Computed values

InB3N3As (Pmm2, orthorhombic), P = 2 GPa; PBE+D3(BJ); maximum distance from In to its first-shell neighbors: 2.210 Å; relative change in volume ΔV/V_0: -11.36 %